{"formula": "tetragonal Pb₂HfNbO₆ (lead hafnium niobium oxide)", "sg": "P4/mmm", "case": "-0.5% uniaxial strain along [001]", "xc": "DFT (PBEsol)", "E(ε) − E(0) [meV per atom]": 0.363, "uniaxial stress (tension positive) [GPa]": -1.425}
{"formula": "NaTa3O8", "sg": "Pmmn", "case": "+2.4% uniaxial strain along [010], other dimensions held", "xc": "SevenNet-0+D3(BJ) (machine-learned potential)", "E(ε) − E(0) [meV per atom]": 3.364, "uniaxial stress (tension positive) [GPa]": 3.085}
{"formula": "tetragonal Ge₉Si", "sg": "I4̄m2", "case": "-1.2% biaxial strain in the (001) plane", "xc": "Tersoff (force field)", "E(ε) − E(0) [meV per atom]": 3.164, "mean biaxial stress (tension positive) [GPa]": -1.920}
{"formula": "Ti6AlSiC4", "sg": "P-6m2", "case": "+3% biaxial strain in the (0001) plane, other dimensions held", "xc": "DFT (PBE)", "remark": "doubtful", "E(ε) − E(0) [meV per atom]": 28.20}
{"formula": "monoclinic Hf₃S₅Se₃Zr", "sg": "Cm", "case": "-1% biaxial strain in the (100) plane", "xc": "PBE+D3(BJ)", "E(ε) − E(0) [meV per atom]": 2.167, "mean biaxial stress (tension positive) [GPa]": -1.572}
{"formula": "cubic CsHgCl3", "sg": "Pm-3m", "case": "+0.75% uniaxial strain along [110]", "xc": "DFT (PBE)", "E(ε) − E(0) [meV per atom]": 0.130, "uniaxial stress (tension positive) [GPa]": 0.190}
{"formula": "wurtzite AsB", "case": "-2% biaxial strain in the (0001) plane", "xc": "DFT (PBE)", "E(ε) − E(0) [meV per atom]": 13.52, "mean biaxial stress (tension positive) [GPa]": -8.036}
{"formula": "monoclinic HfTi₃O₈ (hafnium titanium oxide)", "sg": "C2/m", "case": "+3% biaxial strain in the (100) plane", "xc": "GFN1-xTB (tight binding)", "E(ε) − E(0) [meV per atom]": 13.02, "mean biaxial stress (tension positive) [GPa]": 7.063}